DFT results

According to mBJ, Ge2SSe in P21/m (remark: doubtful) has an electron effective mass of 0.34 mₑ.